{"formula": "amorphous HfO₂ surface with an OH density of 6.7 nm⁻²", "case": "reaction Hf(NMe2)4 → HfC8H24N4(H)* (in which the surface's O-H bond parts, with what it took from the surface in brackets; Hf(NMe2)4 = tetrakis(dimethylamido)hafnium) at a full inhibitor layer of aniline (bound by aniline + OH* → C6H6N* + H2O; 4.2 per nm²), in-plane cell area 1.19 nm², pressure of the gas 10 Pa", "xc": "transition-state theory on r2SCAN+rVV10", "remark": "not checked against measurements; a product has no bond to the surface, and might desorb; one patch of a glass that a learned potential made; with estimated vibrations", "log10(k_−1/s⁻¹) for the reverse step at 250 °C": 4.9}
{"formula": "Sm-doped, O-deficient tetragonal Hf₀.₅Zr₀.₅O₂ (P42/nmc) with Sm on 18.8% of cation sites and compensating vacancies on 4.69% of O sites", "case": "zero external stress, random alloy modelled by one Hf₁₃Zr₁₃Sm₆O₆₁ SQS", "xc": "r2SCAN+rVV10", "remark": "the tetragonal cell is distorted, and is tetragonal only on average; nearer to cubic than to tetragonal", "density (ρ) [g/cc]": 8.139, "effective IR-active phonon frequency [cm⁻¹]": 256}
{"formula": "a single Pb adatom on monolayer MoS2", "xc": "transition-state theory on HSE06//r2SCAN+rVV10", "remark": "the same calculation in r2SCAN+rVV10 missed its lab check on barriers; the prefactor is assumed, and may be tenfold off; only a scale, as the barrier is under 3 kT", "adatom hop rate per path along the easy diffusion direction at 400 °C [s⁻¹]": 1.1e+12}
{"formula": "tetragonal (P42/nmc) ZrO2 with La on 12.5% of the cation sites, Ce on 6.25% of the cation sites and compensating vacancies on 3.12% of the O sites", "case": "stress-free, one quasi-random Zr26La4Ce2O62 cell", "xc": "DFT-r2SCAN", "remark": "not checked against measurements; the tetragonal cell is distorted, and is tetragonal only on average", "calculated electronic band gap (counting any defect levels) [eV]": 2.21}
{"formula": "α-cristobalite SiO₂(101) surface with 4.9 single silanol groups per nm²", "case": "Hf atom (in C6H16HfN2; bonded to 2 N, and to 2 O of the surface) of the adsorbed product of the step O-H* + O-Hf(NEtMe)3* → (O)2Hf(NEtMe)2* + HNEtMe (earlier: Hf(NEtMe)4 binds at O-H and loses NEtMe as HNEtMe), at a coverage of 0.61/nm²", "xc": "r2SCAN ΔSCF on r2SCAN+rVV10 geometries", "remark": "its lab check passed, but had no case like this; its calibration, in a metal, may not carry over; the product may have lower forms; less sure for a transition metal in a compound", "Hf 4f7/2 core-electron binding energy (CEBE) from the adsorbate-free substrate's vacuum level on a scale anchored to one measured line [eV]": 21.77}
{"formula": "gaseous IrClBr2", "case": "name: dibromochloroiridium", "xc": "CCSD(T)//ωB97X-D3(BJ)", "remark": "not checked against measurements", "first vertical ionization energy [eV]": 9.35, "vertical first electron affinity [eV]": 3.22}
{"formula": "Cl-covered cubic TaN(100) at a coverage of 15.6 Cl atoms/nm², starting from the clean surface", "case": "reaction Cl(g) → Cl(surface), A = 0.77 nm² per surface cell", "xc": "RPBE//r2SCAN+rVV10", "remark": "not checked against measurements; a rebuilt layer, which a real surface needn't reach; r2SCAN+rVV10's magnetism here may be an artefact; the slab may be too thin; the starting surface has a lower form", "integral reaction energy at this coverage, averaged from zero coverage [eV]": -3.18}
{"formula": "Mg-doped antipolar orthorhombic Pbca ZrO₂ with 3.12% Mg on the cation sites and 1.56% charge-compensating O vacancies on the O sites", "case": "epitaxially strained to the (001) plane of the polar phase at +1% biaxial strain, in its own lowest-energy orientation, single Zr₃₁MgO₆₃ SQS", "xc": "DFT-r2SCAN", "remark": "not checked against measurements", "total energy relative to the ferroelectric orthorhombic (Pca2_1) film [meV per formula unit]": -9.3}
{"formula": "gaseous SiF(OMe)⁻", "case": "doublet, anion of: fluoro(methoxo)silicon", "xc": "ωB97X-D3(BJ)", "remark": "the ion is at best metastable", "vibrational zero-point energy [eV]": 1.185, "lowest harmonic frequency [cm⁻¹]": 102, "max. harmonic vib. freq. [cm⁻¹]": 3046}
{"formula": "MgO(111) pre-fluorinated to 13.1 bridging F/nm², with 3.3 O/nm² subsequently replaced at 2 F per O", "case": "A = 0.92 nm² per surface cell", "xc": "rev-vdW-DF2//r2SCAN+rVV10", "remark": "a rebuilt layer, which a real surface needn't reach", "vacuum-level shift ΔE_vac from the unmodified surface, with the slab-interior potential as reference [eV]": -0.14}
{"formula": "interstitial Cl in a non-crystalline In-Ga-Zn mixed oxide (In:Ga:Zn = 1:1:4 by moles of metal)", "case": "site with chloride when q = -1, Cl–Zn bond lengths 2.31 and 2.71 Å, n-type limit with EF at the CBM, vs. 1/2 Cl₂", "xc": "DFT-r2SCAN", "remark": "a learned potential made the glass; not checked against measurements; one site in one model", "formation energy of the defect in the -1 charge state [eV]": -1.49}
{"formula": "gaseous WF4Cl⁻", "case": "triplet, anion of: chlorotetrafluorotungsten", "xc": "PBE0-D3(BJ)//ωB97X-D3(BJ)", "remark": "the singlet is spin-contaminated, so the true gap is probably about twice this", "ΔE_elec(singlet − triplet) [eV]": 0.40}
{"formula": "β-phase Si₃N₄(0001) with surface group densities of 6.0 nm⁻² (NH₂) and 6.0 nm⁻² (NH)", "case": "reaction N-H* + SiCl4 → N-SiCl3* + HCl (first ligand exchange), lateral cell area of 1.50 nm²", "xc": "transition-state theory on HSE06-D3(BJ)//r2SCAN+rVV10", "remark": "r2SCAN+rVV10 missed its lab check on barriers; a lower path may exist", "lg(k/s⁻¹), adsorbed state → TS, at 400 °C": 11.1}
{"formula": "hydroxylated wz-ZnO(0001) with 5.6 OH per nm² in bridging positions", "case": "gain peak (mostly the symmetric C-H stretch of CH3 bonded to Si) in the infrared difference spectrum (after less before, reacting groups only, field normal to the surface, 20 cm-1 line width) of the step O-H* + SiMe3(NMe2) → O-SiMe3* + HNMe2, A_cell = 1.1 nm²", "xc": "r2SCAN+rVV10", "remark": "such values missed their lab check in r2SCAN+rVV10; the slab has an unscreened polarization field; the product may have lower forms", "wave number (harmonic) [cm⁻¹]": 3003}
{"formula": "reactant complex of the gas-phase ligand exchange Ir(acac)(CO)2 + Al(C2H5)3 → Ir(C2H5)(CO)2 + Al(C2H5)2(acac)", "case": "singlet; acac: acetylacetonate", "xc": "PBE0-D3(BJ)//ωB97X-D3(BJ)", "remark": "not checked against measurements", "ΔH(298 K) relative to separated reactants [kJ mol⁻¹]": -50.5}
{"formula": "amorphous TiO₂ surface with an OH density of 4.1 nm⁻²", "case": "reaction MoF6 → MoF5* + F*, slab cell with a surface area of 1.46 nm²", "xc": "r2SCAN+rVV10", "remark": "not checked against measurements; one patch of a glass that a learned potential made", "ΔE_rxn (separated reactants → adsorbed products, surface annealed) [eV]": -1.30}
{"formula": "NH₃(ads) → NH₂(ads) + H(ads) on Ru(0001) at a CH₂CHCHCH₂ precoverage of 2.0 nm⁻²", "case": "lateral cell area: 1.02 nm²", "xc": "RPBE//rev-vdW-DF2", "remark": "any barrier to entering the layer is left out", "saddle-point energy with respect to the gaseous reactant [eV]": 1.01}
{"formula": "gas-phase oxidative addition of SiH₄ to [Rh(acac)(cod)] to give [RhH(SiH₃)(acac)(cod)]", "case": "acac: acetylacetonate, cod: 1,5-cyclooctadiene", "xc": "PBE0-D3(BJ)//ωB97X-D3(BJ)", "remark": "the same calculation in ωB97M-V missed its lab check on activation energies", "ΔH‡ (298 K, singlet path, vs. separated reactants) [kJ mol⁻¹]": 25.2}
{"formula": "amorphous In-Ga-Zn oxide (In:Ga:Zn = 2:1:1)", "case": "O atom (bonded to 2 In, 1 Ga and 1 Zn; 3.11 Å from the defect) at an O vacancy (charge +2; the missing O was bonded to 3 In and 1 Zn; nearest metals In at 2.1 Å, In at 2.4 Å, Zn at 2.5 Å, In at 2.8 Å and Zn at 3.1 Å)", "xc": "DFT-r2SCAN", "remark": "such values missed their lab check; a learned potential made the glass; includes a lasting rearrangement of the glass; the sign means little, as η is near 1", "¹⁷O quadrupolar coupling constant C_Q [MHz]": -2.13, "asymmetry parameter of the nuclear quadrupole interaction": 0.91}
{"formula": "gas-phase dissociative ionization e⁻ + HfCp(NMe2) → HfCp + NMe2⁺ + 2 e⁻", "xc": "r2SCAN-D4//ωB97X-D3(BJ)", "remark": "not checked against measurements; a ground state's spin is unsure; the ion is taken intact, though it has a lower isomer", "0 K thermochemical limit for the reaction [eV]": 12.37}
{"formula": "gaseous RuI4", "xc": "ωB97M-V//PBE0-D3(BJ)", "ground-spin-state multiplicity": 1}
{"formula": "gas-phase dissociative electron attachment e⁻ + PhSH → Ph + SH⁻", "case": "parent molecule: benzenethiol", "xc": "ωB97M-V//ωB97X-D3(BJ)", "remark": "not checked against measurements", "0 K thermochemical limit for the reaction [eV]": 1.48}
{"formula": "zinc-blende Ge₀.₅Si₀.₅", "case": "Mn atom occupying a Si lattice site (Mn(Si))", "xc": "DFT-HSE06", "remark": "a charge may not be stable; this method missed its lab check", "minimum stable charge state [e]": -2}
{"formula": "SiCl₃F* → SiCl₃* + F* on the Si-terminated C54-TiSi₂(111) surface", "xc": "RPBE//rev-vdW-DF2", "remark": "not checked against measurements", "ΔrE for separately adsorbed species [eV]": -0.08}